PBEsol gives Cd2 Mg1 Te4 Zn1 in R3m, #160 (R3m atomic arrangement with 20% mixed pairs) an energy measured from that of the R3m ordering with an unlike-pair fraction of 40% of 1.780 meV per atom. LDA gives Ge2SeTe in Cm (remark: doubtful: it includes the strain energy of another functional's geometry) an energy measured from that of the R3m ordering with an unlike-pair fraction of 40% of 10.65 meV per atom.